First-principles data

With r2SCAN with spin–orbit coupling, we obtain for MoFeRhPt (I-4m2) an orbital moments (spins along c, Mo) of 0.016 μB, an orbital moments (spins along c, Fe) of 0.056 μB, an orbital moments (spins along c, Rh) of 0.004 μB, an orbital moments (spins along a, Mo) of 0.005 μB and an orbital moments (spins along a, Fe) of 0.060 μB. Calculations on CoGa₂Pt (P4/mmm) with r2SCAN with spin–orbit coupling yield an orbital moments (spins along c, Co) of 0.023 μB, an orbital moments (spins along c, Pt) of 0.010 μB, an orbital moments (spins along c, Ga) of -0.003 μB and an orbital moments (spins along a, Ga) of -0.003 μB. Calculations on Ta4MnGe (P4/mcc) with r2SCAN with spin–orbit coupling yield an orbital moments (spins along c, Mn) of -0.017 μB. With r2SCAN with spin–orbit coupling, we obtain for Co₅Ir (C2/m) an orbital moments (spins along [1 0 0.07], Ir) of 0.147 μB and an orbital moments (spins along [0.18 0 1], Ir) of 0.149 μB. With r2SCAN with spin–orbit coupling, we obtain for FeIr₉Zr₂ (P4/mmm) an orbital moments (spins along c, Zr) of 0.006 μB, an orbital moments (spins along c, Fe) of 0.081 μB, an orbital moments (spins along [110], Zr) of 0.003 μB and an orbital moments (spins along [110], Fe) of 0.074 μB. With r2SCAN with spin–orbit coupling, we obtain for AlFe₂Hf₂Ir₂Zn (P-4m2) an orbital moments (spins along c, Ir) of 0.019 μB. Calculations on Fe₂LaNi₃ (P6/mmm) with r2SCAN with spin–orbit coupling yield an orbital moments (spins along c, La) of -0.010 μB, an orbital moments (spins along a, La) of -0.010 μB and an orbital moments (spins along a, Fe) of 0.054 μB. With r2SCAN with spin–orbit coupling, we obtain for InMoPt₆ (P4/mmm) an orbital moments (spins along c, Mo) of 0.024 μB and an orbital moments (spins along a, Mo) of 0.027 μB. With r2SCAN with spin–orbit coupling, we obtain for F₇Fr₂KMn₂ (I4/mmm) an orbital moments (spins along c, Mn) of 0.002 μB and an orbital moments (spins along [1 −1 0], Mn) of 0.002 μB. With r2SCAN with spin–orbit coupling, we obtain for CoNi₂Sc₃ (P4/mmm) an orbital moments (spins along a, Ni) of 0.018 μB. With r2SCAN with spin–orbit coupling, we obtain for MnAuTe4 (P2/m) an orbital moments (spins along [1 0 0.81], Mn) of 0.056 μB and an orbital moments (spins along [1 0 0.81], Au) of 0.009 μB. With r2SCAN with spin–orbit coupling, we obtain for CrRh₈ (I4/mmm) an orbital moments (spins along c, Cr) of 0.014 μB and an orbital moments (spins along a, Cr) of 0.017 μB. With r2SCAN with spin–orbit coupling, we obtain for CoMoTa₂ (P4/mmm) an orbital moments (spins along a, Mo) of -0.008 μB. Calculations on MoPt₉Zn₂ (P4/mmm) with r2SCAN with spin–orbit coupling yield an orbital moments (spins along c, Mo) of 0.028 μB and an orbital moments (spins along a, Mo) of 0.022 μB. Calculations on LaFeNiAs2 (I-4m2) with r2SCAN with spin–orbit coupling yield an orbital moments (spins along [1 −1 0], Fe) of 0.068 μB. With r2SCAN with spin–orbit coupling, we obtain for Al₃Ni₄V (P4/mmm) an orbital moments (spins along c, V) of 0.005 μB and an orbital moments (spins along a, V) of 0.004 μB.